1. Ba2Nb3WO12 (R-3m, #166): r2SCAN+U splitting between the top valence band and the next same-spin band 2.10 eV
2. KTl2CuCl5 (Ibam, #72): r2SCAN+rVV10 splitting between the top valence band and the next same-spin band 0.05 eV